First-principles data

Pt6Si5 in P21/m was studied in rev-vdW-DF2, where its shortest Pt-Pt distance equals 2.749 Å, its shortest Pt-Si distance equals 2.347 Å and its shortest Si-Si distance equals 2.835 Å.